First-principles data

formula; space group; case; method; remark; isotropic ²⁷Al HFCC [MHz]; ²⁷Al dipolar hyperfine coupling b (A∥ = a_iso + 2b) [MHz]
wurtzite AlN; P63mc; Be on Al's site next to Sc on Al's site, charge +1, spin 1, about C1 symmetry, nucleus: Al with 4 N at 1.85 to 1.94 Å, 3.81 Å from the atom with the most spin; r²SCAN on HSE06 geometries; the isotropic part lacks core polarization; -12.1; 0.65